Formula	Symmetry	Method	Remark	Energy of formation [eV/atom]
MnSbTe	P21/c	PET-OMat-S (machine-learned potential)	-	-0.12
MgZrPtPd	F-43m	LDA	doubtful: it includes the strain energy of another functional's geometry	-0.86
monoclinic FrRbK2BrCl3	Pm	r²SCAN	-	-2.15
monoclinic Sc2STe2	Cm	PET-OMat-S+D3(BJ) (machine-learned potential)	-	-1.32
monoclinic ScInGa2Al3N7	Cm	LDA	doubtful: it includes the strain energy of another functional's geometry	-1.42
hexagonal intermetallic HfZrAl	P6_3/mmc	r²SCAN-L	-	-0.33
tetragonal silver cadmium oxide (Ag2CdO4)	I4_1/a	MACE-MPA-0 (machine-learned potential)	-	-0.45
Cu3AgCd2Ge2Te8	C2	r²SCAN	-	-0.23
triclinic BaSrIrBiO6	P1	r²SCAN	-	-1.89
rhombohedral InGa3P3As	R3m	MS0	doubtful: it includes the strain energy of another functional's geometry	-0.33
Zr3TiV6Ir2	R3m	r²SCAN+SOC	-	-0.47
orthorhombic GaAl2B2P5	Imm2	r²SCAN	-	-0.42
hexagonal lithium barium silver phosphide (LiBa2AgP2)	P-6m2	SevenNet-0+D3(BJ) (machine-learned potential)	-	-0.87
monoclinic SrTeF6	C2/m	PET-MAD-S 1.6 (machine-learned potential)	-	-2.90
orthorhombic RbICl	Cmcm	HSE	-	-1.32
Co3NiCu6	C2	r²SCAN	-	0.08